{"compound": "Ta2Nb2AsP3", "space_group": "Cm", "system": "-2.4% biaxial strain in the (010) plane", "method": "DFT-PBEsol", "remark": "doubtful", "near-Fermi-level density of states (DOS, window half-width ≈ 0.2 eV) [states/eV per atom]": 0.118}
{"compound": "wurtzite GaN", "space_group": "P63mc", "system": "+0.5% biaxial strain in the (0001) plane", "method": "DFT-PBEsol", "out-of-plane strain normal to (0001) [%]": -0.238}
{"compound": "tetragonal ordered Zr0.5Hf0.5O2", "space_group": "I-4m2, tetragonal", "method": "DFT (LDA)", "ΔEf [eV per atom]": -3.82}
{"compound": "HfTaCN", "space_group": "P4/mmm", "method": "PW91", "near-Fermi-level density of states (DOS, window half-width ≈ 0.2 eV) [states/eV per atom]": 0.328, "average vF [10⁵ m/s]": 8.786}
{"compound": "FeSi", "space_group": "Fm-3m", "method": "DFT-r2SCAN", "remark": "not the ground state; doubtful", "cell volume per atom [Å³ per atom]": 13.9}
{"compound": "monoclinic ordered Ga0.6Al0.4P0.8As0.2", "space_group": "Cm, monoclinic", "system": "+1% uniaxial strain along [001]", "method": "GFN1-xTB (tight binding)", "total energy per atom referenced to zero strain [meV per atom]": 0.792, "σ (uniaxial, tension positive) [GPa]": 1.145}
{"compound": "GeC", "space_group": "P3m1", "method": "DFT-r2SCAN", "elastic modulus C33 [GPa]": 471.8, "elastic modulus C44 [GPa]": 140.8, "Poisson's ratio νH in the Hill approximation": 0.167, "Vickers hardness HV from an empirical formula [GPa]": 24.59, "polycrystalline longitudinal elastic wave velocity vl [km s⁻¹]": 8.305, "isotropic aggregate VS [km s⁻¹]": 5.253}
{"compound": "hexagonal LiRuN", "space_group": "P63mc, hexagonal", "system": "+2.4% biaxial strain in the (0001) plane, other dimensions held", "method": "SevenNet-0 (machine-learned potential)", "lowest optical phonon frequency at Γ (imaginary shown as negative) [cm-1]": 27.48}